Q: What does SevenNet-0 (machine-learned potential) give for P substituting for O (site 5 of 6) in Mg2CdZn3O6 in P3m1 (1 in 18)?
A: The ΔE_sub is 3.80 eV.

Q: What does PBE give for ordered In0.6Ga0.4P in I-4m2, tetragonal?
A: The formation energy is -0.29 eV/atom.

Q: What does PBE+D3(BJ) give for a sheet of AlGaMgS4 in R3m (1 layer)?
A: The cleaving energy is 0.90 J m⁻².

Q: What does r²SCAN+D3(BJ) give for Sb substituting for As in lautite (CuAsS) in Pnma (1 in 8)?
A: The near-Fermi-level density of states (DOS, window half-width ≈ 0.4 eV) is 0.076 states/eV per atom.

Task: estimate the PBEsol result for an IrPtGeSi(110) slab in Pmc21, orthorhombic (9.3 Å film).
Answer: theoretical Eg 0.00 eV

Q: What does PBEsol give for In substituting for Mo in a sheet of WMoS4 (under +1% of biaxial strain in its plane, 16.7% In) (remark: doubtful)?
A: The net spin magnetisation per cell is 0.994 μ_B.

Task: estimate the LDA result for a β-molybdenum monoboride(001) slab in Cmcm, orthorhombic (10.7 Å film).
Answer: work function Φ 4.45 eV

Task: estimate the PBE+D3(BJ) result for a zinc-blende indium(III) antimonide(110) slab (18.8 Å film) (remark: doubtful: it includes the strain energy of another functional's geometry).
Answer: E_surf 0.53 J m⁻²

Task: estimate the HSE06 result for a two-dimensional (2D) nanosheet of Sb2Se2Te.
Answer: E_vac − E_VBM 5.90 eV

Task: estimate the PBEsol result for neutral Si on the Ge site (SiGe) in ordered Ge0.5Si0.5O2 in P21/c, monoclinic (36-atom cell, from the pure elements) (remark: doubtful).
Answer: E_form -2.80 eV

Q: What does r2SCAN give for the neutral Ge vacancy (VGe) (site 5 of 5) in ordered Ge0.625Si0.375 in P3m1, trigonal (32-atom cell)?
A: The average nearest-neighbor outward relaxation at the defect site is -0.079 Å and the largest displacement of a host atom is 0.325 Å.

Task: estimate the r2SCAN result for ZrTiO4 in I-4m2.
Answer: mixing energy relative to TiO2 and ZrO2 in the I41/amd structure 31.95 meV per atom

Q: What does LDA give for the (110) surface of HfTiN2 in P4/mmm (4.3 Å film)?
A: The work function Φ is 3.04 eV.

Q: What does SCAN give for an ordered CoGe0.5Si0.5(100) slab in P21, monoclinic (18.1 Å film)?
A: The work function Φ is 4.62 eV.

Q: What does PBE give for a diamond-cubic germanium(001) slab (11.5 Å film, hydrogen-capped)?
A: The conduction band minimum below the vacuum level is 3.93 eV.

Q: What does PBEsol give for Cu3Al2 in C2/m?
A: The theoretical Eg is 0.00 eV.
Experiment gives Cu3Al2 (δ) a band gap of 0 eV (metallic, no gap).